DFT results

Calculations on PbVF6 (R-3) with PBEsol yield a calculated band gap of 0.0 eV.
Experiment gives BaSe (NaCl structure, Fm-3m) a smallest direct gap of 3.66 eV (2 K, at X). With GW (G₀W₀@HSE06), we obtain for barium selenide (P63/mmc) a calculated minimum vertical band gap of 3.456 eV.
Calculations on Zn2PbSe4 (I-4) (on the lattice of Zn2SnSe4) with r²SCAN yield a calculated band gap of 0.4 eV.
With HSE06, we obtain for IrAsTe (Pca21) (-1.5% uniaxial strain along [010]) a longest Te–neighbour distance in the first coordination sphere of 2.636 Å and a mean transverse normal strain of 0.261 %.
With PBEsol, we obtain for MoPt5Cu4 (P4/mmm) a ΔHf of -0.2 eV atom⁻¹.
With PET-OMat-S+D3(BJ) (machine-learned potential), we obtain for CsAgC2 (P42/mmc) an incompressibility of 22 GPa.
With OFR2, we obtain for TaTiRu2 (Pmma) (+1.5% biaxial strain in the (010) plane, other dimensions held) a density of states within about 0.2 eV of the Fermi energy of 0.646 states/eV per atom.
Calculations on Cs4Au2PSb (Amm2) with PET-OMat-S+D3(BJ) (machine-learned potential) yield a ΔHf of -0.5 eV atom⁻¹.